Computed values

| Crystal | Case | Theory | Distance between Cl and its nearest N neighbour [Å] | Radial force constant of the shortest Cl–N pair [eV/Å²] | Distance between Cl and its nearest Al neighbour [Å] | Radial force constant of the shortest Cl–Al pair [eV/Å²] | Distance between Cl and its 2nd closest neighboring Al atom [Å] | k_stretch(Cl–Al) for the 2nd closest Al atom to Cl [eV/Å²] |
|---|---|---|---|---|---|---|---|---|
| wurtzite AlN | interstitial chlorine, charge state +1 | hybrid DFT (HSE06) | 1.67 | 22.6 | 2.14 | 11.4 | 2.20 | 8.2 |